DFT results

HSE06 predicts that interstitial Ta in diamond cubic Si (Fd-3m) (charge 0, spin 1/2, about C3v symmetry, nucleus: Si with 4 Si at 2.32 to 2.48 Å and 1 Ta at 2.46 Å, 2.46 Å from the atom with the most spin, mean of 3 alike) (remark: sensitive to the k-mesh) has a net spin on the atom (in its Voronoi cell) of 0.024 electrons, a net s spin on the atom (in its PAW sphere) of -0.001 electrons, a net p spin on the atom (in its PAW sphere) of -0.001 electrons and a net d spin on the atom (in its PAW sphere) of 0.004 electrons.

DD-PBE0 on HSE06 geometries gives an O-site vacancy (VO) in α-quartz silica (P3221, No. 154) (charge -1, spin 1/2, about C1 symmetry, nucleus: Si with 3 O at 1.66 to 1.70 Å and 1 Si at 2.43 Å, 2.43 Å from the atom with the most spin) (remark: a lower, rearranged state exists) a net spin on the atom (in its Voronoi cell) of 0.294 electrons.

r2SCAN on HSE06 geometries predicts that substitutional Ni on the Si site (NiSi) in 4H-silicon carbide (4H polytype, charge 0, spin 1, on the hexagonal site of Si, about Cs symmetry, nucleus: C with 3 Si at 1.86 Å and 1 Ni at 1.97 Å, 1.97 Å from the atom with the most spin) has a net spin on the atom (in its Voronoi cell) of 0.234 electrons.

DD-PBE0 on HSE06 geometries predicts that a vacancy of N in β-Si3N4 (P63/m) (charge +2, spin 1/2, on the N site with 3 Si at a mean 1.73 Å, about Cs symmetry, nucleus: Si with 3 N at 1.68 Å, with the most spin) (remark: this charge is never the stable one) has a net spin on the atom (in its Voronoi cell) of 0.213 electrons.

r2SCAN on HSE06 geometries gives interstitial Ru in monoclinic HfO2 (P21/c) (charge +1, spin 1/2, about Ci symmetry, nucleus: Hf with 7 O at 2.03 to 2.28 Å, 3.3 Å from the atom with the most spin, mean of 2 alike) a net spin on the atom (in its Voronoi cell) of 0.000 electrons.